Computed values

Formula & Space group & System & Functional & Remark & Result \\
\hline
MgFeGaO$_{4}$ & Imma & - & r²SCAN+U & - & upper limit of the phonon spectrum 700 cm⁻¹; mean vibrational frequency 381 cm⁻¹; Debye temperature from the mean phonon frequency 730 K; largest gap in the vibrational density of states (VDOS) 0 cm⁻¹; zero-point energy 70.8 meV per atom; c$_{V}$(298 K) 0.610 J/(g K) \\
Cu$_{3}$PS$_{4}$ & I$\bar{4}$2m & holes & r²SCAN + SOC & The undoped crystal's own electrons and holes change the coefficient by 10 μV/K or more up to 10¹⁸ per cm³ at 900 K, and the second set's often at heavier doping and lower temperature too. Those values hang on the gap, and on giving electrons and holes the same relaxation time. r2SCAN usually makes a gap too narrow. HSE06 gives these bands a gap of 2.11 eV & Seebeck coefficient S at T = 900 K and doping concentration 1e+18 cm⁻³ 763 μV K⁻¹; Seebeck coefficient S at T = 900 K and doping concentration 1e+19 cm⁻³ 626 μV K⁻¹; Seebeck coefficient S at T = 900 K and doping concentration 1e+20 cm⁻³ 428 μV K⁻¹; Seebeck coefficient S at T = 900 K and doping concentration 1e+21 cm⁻³ 232 μV K⁻¹ \\
ZnSbF$_{5}$ & P2$_{1}$/c & - & r²SCAN & - & ε$_{∞}$ 2.71; ionic permittivity 7.90; RI 1.65; refractive index anisotropy (Δn) 0.059; sub-bandgap reflectance 0.060; high-frequency polarizability α$_{∞}$ 8.48 Å³ per formula unit \\
Mg(H2PO4)2·2H2O & P21/c & - & r²SCAN+rVV10 & - & dω/dP of the highest-frequency phonon -29.4 cm-1/GPa; Grüneisen constant of the highest-frequency vibration -0.41; minimum mode Grüneisen parameter for frequencies at or above 50 cm-1 -1.16; K 48 GPa \\
HfNb(PO$_{4}$)$_{3}$ & R3c & holes & r²SCAN + SOC & The holes are so heavy that they may hop rather than move in bands, which the calculation assumes & (S²σ/τ)_max at room temperature 8.4 ×10¹⁰ W/(m K² s); (S²σ/τ)_max at T = 600 K 9.7 ×10¹⁰ W/(m K² s); (S²σ/τ)_max at T = 900 K 10 ×10¹⁰ W/(m K² s) \\
KNaZnO$_{2}$ & C2/c & - & r²SCAN & without LO-TO splitting & highest optical phonon frequency at Γ 540 cm⁻¹ \\
Bi$_{2}$Cu$_{2}$O$_{2}$TeS & P4mm & - & r²SCAN & signs depend on the cell's orientation & piezoelectric modulus e$_{15}$ 0.81 C/m2; piezoelectric modulus e$_{31}$ 0.85 C/m2; piezoelectric modulus e$_{33}$ 1.50 C/m2 \\
La$_{2}$ScSbO$_{7}$ & Imma & - & r²SCAN & - & F$_{vib}$(50 K) 61 meV per atom; F$_{vib}$(100 K) 60 meV per atom; F$_{vib}$(200 K) 50 meV per atom; F$_{vib}$(298 K) 33 meV per atom; F$_{vib}$(600 K) -58 meV per atom; F$_{vib}$(1000 K) -234 meV per atom \\